Computed values

## B2 RuAl (space group Pm-3m, No. 221)
rev-vdW-DF2 results
remark: without LO-TO splitting
highest zone-center phonon: 307 cm-1

## calcium yttrium silver selenide (Ca2YAgSe4) (space group P2/m, No. 10)
r²SCAN+D3(BJ)-ATM results
hole mass (harmonic mean over directions): 0.565 m_e